Q: What does PBE give for Cu$_{3}$FeSi$_{4}$ (space group No. 146) (external pressure of 7.5 GPa)?
A: The unit-cell parameter a is 6.637 Å, the unit cell dimension c is 7.485 Å, the ρ$_{calc}$ is 6.260 g/cm3, the average nearest-neighbor distance is 2.388 Å, the distance from iron to the closest atom in its first coordination shell is 2.353 Å and the maximum first-shell Fe–neighbour separation r$_{max}$ is 2.806 Å.

Q: What does PBEsol give for TaNbP2 (space group Imm2) (-2% biaxial strain in the (010) plane)?
A: The unit-cell parameter a is 3.241 Å, the cell parameter along the b axis is 3.383 Å, the unit cell dimension c is 11.07 Å, the ρ$_{calc}$ is 9.191 g/cm3, the average nearest-neighbor distance is 2.494 Å and the distance from phosphorus to the closest atom in its first coordination shell is 2.481 Å.

Q: What does PBEsol give for HfZrO$_{4}$ (hafnium zirconate) (space group No. 166) (external pressure of 4 GPa)?
A: The unit-cell parameter a is 3.554 Å, the unit cell dimension c is 17.42 Å, the ρ$_{calc}$ is 8.726 g/cm3, the average nearest-neighbor distance is 2.172 Å, the distance from oxygen to the closest atom in its first coordination shell is 2.168 Å and the maximum first-shell O–neighbour separation r$_{max}$ is 2.186 Å.

Q: What does PBEsol give for cubic gallium(III) nitride (external pressure of 4 GPa)?
A: The unit-cell parameter a is 4.466 Å, the ρ$_{calc}$ is 6.242 g/cm3, the average nearest-neighbor distance is 1.934 Å, the distance from gallium to the closest atom in its first coordination shell is 1.934 Å, the maximum first-shell Ga–neighbour separation r$_{max}$ is 1.934 Å and the ΔV/V$_{0}$ is -2.003 %.
When GaN (cubic, F-43m) at ambient pressure is measured, a = 4.5 Å. When GaN (zincblende, F-43m) at ambient pressure is measured, the density is 6.095 g/cm³.

Q: What does PBE+U give for Cr$_{3}$CsO$_{9}$Ta (space group No. 31)?
A: The unit-cell parameter a is 3.947 Å, the cell parameter along the b axis is 6.269 Å and the unit cell dimension c is 14.91 Å.

Q: What does PBE give for CuGaSeTe (space group Cc) (+1% biaxial strain in the (100) plane)?
A: The unit-cell parameter a is 8.321 Å, the cell parameter along the b axis is 8.413 Å, the unit cell dimension c is 7.229 Å, the ρ$_{calc}$ is 5.475 g/cm3, the average nearest-neighbor distance is 2.505 Å and the distance from copper to the closest atom in its first coordination shell is 2.456 Å.

Q: What does PBE give for Mg$_{7}$Ti (space group No. 187) ((0001)-plane biaxial strain: +0.75%)?
A: The unit-cell parameter a is 6.404 Å, the unit cell dimension c is 4.998 Å, the ρ$_{calc}$ is 2.040 g/cm3, the average nearest-neighbor distance is 3.096 Å, the distance from titanium to the closest atom in its first coordination shell is 3.072 Å and the maximum first-shell Ti–neighbour separation r$_{max}$ is 3.202 Å.

Task: estimate the PBE result for Hf5Zr2N7 (space group C2/m) (-1% biaxial strain in the (010) plane).
Answer: unit-cell parameter a 13.91 Å, cell parameter along the b axis 3.245 Å, unit cell dimension c 7.819 Å, ρ$_{calc}$ 11.90 g/cm3, average nearest-neighbor distance 2.246 Å and distance from hafnium to the closest atom in its first coordination shell 2.229 Å

Q: What does r2SCAN give for tetragonal caesium superoxide (space group No. 139)?
A: The unit-cell parameter a is 4.369 Å, the unit cell dimension c is 7.241 Å, the ρ$_{calc}$ is 3.962 g/cm3 and the average nearest-neighbor distance is 1.871 Å.
Experimentally, it has a = 6.28 Å (tetragonal, powder X-ray diffraction) and a density of 3.77 g/cm³ (tetragonal, 298 K).

Q: What does r2SCAN give for As$_{3}$Cl$_{3}$Cs$_{4}$ (space group No. 8)?
A: The unit-cell parameter a is 10.37 Å, the cell parameter along the b axis is 9.024 Å, the unit cell dimension c is 9.523 Å, the ρ$_{calc}$ is 3.388 g/cm3, the average nearest-neighbor distance is 3.069 Å and the β (conventional cell) is 108.3 °.

Q: What does PBEsol give for MoN$_{4}$Ti$_{3}$ (space group No. 65)?
A: The unit-cell parameter a is 5.978 Å, the cell parameter along the b axis is 8.447 Å, the unit cell dimension c is 2.982 Å, the ρ$_{calc}$ is 6.518 g/cm3 and the average nearest-neighbor distance is 2.092 Å.

Q: What does PBE give for Ag$_{11}$CuSn$_{4}$ (space group No. 25)?
A: The unit-cell parameter a is 4.795 Å, the cell parameter along the b axis is 6.059 Å, the unit cell dimension c is 10.49 Å, the ρ$_{calc}$ is 9.399 g/cm3, the average nearest-neighbor distance is 2.952 Å and the distance from tin to the closest atom in its first coordination shell is 2.936 Å.

Task: estimate the PBEsol result for As$_{2}$Ni$_{6}$P (space group No. 174) ((0001)-plane biaxial strain: +0.75%).
Answer: unit-cell parameter a 5.990 Å, unit cell dimension c 3.407 Å, ρ$_{calc}$ 8.358 g/cm3, average nearest-neighbor distance 2.275 Å, distance from nickel to the closest atom in its first coordination shell 2.202 Å and maximum first-shell Ni–neighbour separation r$_{max}$ 2.879 Å

Q: What does PBE give for CuInO2 (space group P4mm) (at 8 GPa)?
A: The unit-cell parameter a is 3.926 Å, the unit cell dimension c is 2.984 Å, the ρ$_{calc}$ is 7.594 g/cm3, the average nearest-neighbor distance is 2.087 Å and the shortest Cu nearest-neighbor distance is 1.963 Å.

Q: What does PBEsol give for TiMo3Al2C2 (space group P3m1) (-1% uniaxial strain along [0001])?
A: The unit-cell parameter a is 3.008 Å, the unit cell dimension c is 13.29 Å, the ρ$_{calc}$ is 6.597 g/cm3, the average nearest-neighbor distance is 2.254 Å, the distance from molybdenum to the closest atom in its first coordination shell is 2.098 Å and the maximum first-shell Mo–neighbour separation r$_{max}$ is 2.101 Å.

Q: What does PBEsol give for Al$_{3}$LaO$_{12}$Sr$_{3}$Ta (space group No. 38) (-0.8% axial strain in the [100] direction)?
A: The unit-cell parameter a is 3.848 Å, the cell parameter along the b axis is 10.85 Å, the unit cell dimension c is 10.89 Å, the ρ$_{calc}$ is 6.247 g/cm3, the average nearest-neighbor distance is 2.044 Å and the distance from oxygen to the closest atom in its first coordination shell is 1.887 Å.

Task: estimate the PBEsol result for wurtzite cadmium(II) sulfide (space group No. 186) (-2.4% axial strain in the [11$\bar{2}$0] direction).
Answer: unit-cell parameter a 4.141 Å, unit cell dimension c 6.759 Å, ρ$_{calc}$ 4.869 g/cm3, average nearest-neighbor distance 2.518 Å, distance from sulfur to the closest atom in its first coordination shell 2.518 Å and maximum first-shell S–neighbour separation r$_{max}$ 2.526 Å
Measurements on unstrained CdS (P63mc) find a = 4.14 Å and a density of 4.82 g/cm³ (300 K).

Task: estimate the PBE result for VMnB4 (space group Pmmm) (-1.2% biaxial strain in the (100) plane).
Answer: unit-cell parameter a 3.013 Å, cell parameter along the b axis 2.969 Å, unit cell dimension c 5.097 Å, ρ$_{calc}$ 5.431 g/cm3, average nearest-neighbor distance 1.889 Å and distance from manganese to the closest atom in its first coordination shell 2.246 Å

Q: What does PBEsol give for GaHgLa (space group No. 187)?
A: The unit-cell parameter a is 4.682 Å, the unit cell dimension c is 3.835 Å, the ρ$_{calc}$ is 9.332 g/cm3 and the average nearest-neighbor distance is 2.907 Å.

Q: What does PBEsol give for a two-dimensional (2D) nanosheet of S$_{2}$Se$_{4}$Sn$_{3}$?
A: The unit-cell parameter a is 3.747 Å, the cell parameter along the b axis is 19.45 Å, the average nearest-neighbor distance is 2.635 Å and the thickness d from the bottommost to the topmost atom is 3.237 Å.

Q: What does PBE+D3(BJ) give for HfS$_{2}$Se$_{2}$Sn (space group No. 6) (+1% axial strain in the [001] direction)?
A: The unit-cell parameter a is 5.967 Å, the cell parameter along the b axis is 3.660 Å, the unit cell dimension c is 6.607 Å, the ρ$_{calc}$ is 5.977 g/cm3, the average nearest-neighbor distance is 2.580 Å and the distance from hafnium to the closest atom in its first coordination shell is 2.493 Å.

Q: What does PBE give for Al$_{3}$Ga$_{3}$NP$_{5}$ (space group No. 8) (+3% axial strain in the [010] direction)?
A: The unit-cell parameter a is 13.93 Å, the cell parameter along the b axis is 3.900 Å, the unit cell dimension c is 8.937 Å, the ρ$_{calc}$ is 3.269 g/cm3, the average nearest-neighbor distance is 2.241 Å and the distance from gallium to the closest atom in its first coordination shell is 2.029 Å.

Task: estimate the PBEsol result for C$_{2}$HfTa (space group No. 123).
Answer: unit-cell parameter a 3.198 Å, unit cell dimension c 4.501 Å, ρ$_{calc}$ 13.83 g/cm3 and average nearest-neighbor distance 2.251 Å
Measurements on Ta0.5Hf0.5C (alloy, rock salt, Fm-3m) find a density of 13.6 g/cm³ (X-ray diffraction).

Q: What does PBE+D3(BJ) give for Sb$_{2}$S$_{3}$ (antimony(III) sulfide) (space group No. 166) ((0001)-plane biaxial strain: +0.5%)?
A: The unit-cell parameter a is 3.898 Å, the unit cell dimension c is 27.04 Å, the ρ$_{calc}$ is 4.756 g/cm3, the average nearest-neighbor distance is 2.709 Å, the distance from antimony to the closest atom in its first coordination shell is 2.668 Å and the maximum first-shell Sb–neighbour separation r$_{max}$ is 2.872 Å.
In experiments on unstrained Sb2S3 (black, Pnma), the density is 4.6 g/cm³ (298 K).